* AlN(10-10) with one NH$_2$ on each surface Al atom and one H on each surface N atom, surface N atom (bonded to 3 H and Al; donating an H bond to N, donating an H bond to S; 0.1 Å above the adsorbate-free surface's top heavy atom) beside reacted H2S (split into SH (with no bond to the surface) and H (on N)), at a coverage of 1.08/nm²: HSE06 ΔSCF on r²SCAN+rVV10 geometries (remark: its lab check passed, but had no case like this; other products may be lower) BE(N 1s) relative to E$_{vac}$ of the surface prior to adsorption (single-line experimental calibration) 403.90 eV, binding energy offset of the nitrogen 1s photoemission peak from the substrate's own peak 2.97 eV
* gaseous TaO(OH)⁻, doublet, anion of: hydroxooxotantalum: ωB97X-D3(BJ) shortest central atom–ligand distance d(Ta–O) 1.744 Å, longest Ta–O distance from the central atom to a ligand 1.965 Å, O–Ta–O valence angle 125 deg